Calculations on a substitutional nitrogen impurity (N_O) in amorphous InGaZnO4 (on an O site originally bonded to Ga (1.92 Å), Zn (2.00 Å), Ga (2.11 Å), In (2.25 Å)) with DFT (r2SCAN) (remark: a learned potential made the glass; not checked against measurements, and a related check on crystals missed; one site in one model; includes a lasting rearrangement of the glass) yield an energy of reaction of ½N2 with the oxygen vacancy of charge 0 to give a filled site of charge -1 (Fermi level at the bottom of the conduction band, negative if energetically favourable) of -0.49 eV and an energy of reaction of ½N2 with the oxygen vacancy of charge +2 to give a filled site of charge -1 (Fermi level at the bottom of the conduction band, negative if energetically favourable) of 0.32 eV. Calculations on the N dopant at the O site of amorphous Ga-Zn-O with cation ratio Ga:Zn = 2:1 (on a threefold-coordinated O site with Ga (1.80, 1.84 Å) and Zn (2.13 Å) neighbors in the pristine host) with HISS (remark: a learned potential made the glass; not checked against measurements, and a related check on crystals missed; one site in one model) yield an energy of reaction of ½N2 with the oxygen vacancy of charge 0 to give a filled site of charge -1 (Fermi level at the bottom of the conduction band, negative if energetically favourable) of -0.55 eV and an energy of reaction of ½N2 with the oxygen vacancy of charge +2 to give a filled site of charge -1 (Fermi level at the bottom of the conduction band, negative if energetically favourable) of -2.21 eV. Calculations on the N dopant at the O site of amorphous Ga-Zn-O with cation ratio Ga:Zn = 1:5 (on the site of a host O formerly bound to Zn (1.93 Å), Zn (1.95 Å), Zn (1.95 Å) and Zn (2.02 Å)) with HISS (remark: a learned potential made the glass; not checked against measurements, and a related check on crystals missed; one site in one model) yield an energy of reaction of ½N2 with the oxygen vacancy of charge +2 to give a filled site of charge -1 (Fermi level at the bottom of the conduction band, negative if energetically favourable) of -3.31 eV. Calculations on the N dopant at the O site of amorphous Ga-Zn-O with cation ratio Ga:Zn = 1:1 (at an O site with original Ga–O bond lengths of 1.85, 1.86 and 1.87 Å) with DFT (r2SCAN) (remark: a learned potential made the glass; not checked against measurements, and a related check on crystals missed; one site in one model) yield an energy of reaction of ½N2 with the oxygen vacancy of charge 0 to give a filled site of charge -1 (Fermi level at the bottom of the conduction band, negative if energetically favourable) of -0.10 eV and an energy of reaction of ½N2 with the oxygen vacancy of charge +2 to give a filled site of charge -1 (Fermi level at the bottom of the conduction band, negative if energetically favourable) of -1.38 eV. Calculations on the Cl_O defect in a-In-Ga-Zn-O with a cation ratio of In:Ga:Zn = 4:1:1 (O site, original bond lengths Ga–O 2.00 Å, Zn–O 2.07 Å, In–O 2.27 and 2.30 Å) with HISS (remark: a learned potential made the glass; not checked against measurements; one site in one model) yield an energy of reaction of ½Cl2 with the oxygen vacancy of charge +2 to give a filled site of charge +1 (Fermi level at the bottom of the conduction band, negative if energetically favourable) of -1.93 eV. With HSE06 (relaxed in HSE06), we obtain for the F dopant at the O site of amorphous Ga-Zn-O with cation ratio Ga:Zn = 5:1 (at an O site with original Ga–O bonds of 1.90 and 1.92 Å and Zn–O bonds of 2.01 and 2.12 Å) (remark: a learned potential made the glass; not checked against measurements; one site in one model; includes a lasting rearrangement of the glass) an energy of reaction of ½F2 with the oxygen vacancy of charge 0 to give a filled site of charge +1 (Fermi level at the bottom of the conduction band, negative if energetically favourable) of -4.25 eV. With DFT (r2SCAN), we obtain for the N dopant at the O site of amorphous In-Ga-O with cation ratio In:Ga = 1:2 (averaged over sites) (remark: a learned potential made the glass; not checked against measurements, and a related check on crystals missed) an energy of reaction of ½N2 with the oxygen vacancy of charge +2 to give a filled site of charge -1 (Fermi level at the bottom of the conduction band, negative if energetically favourable) of -0.06 eV.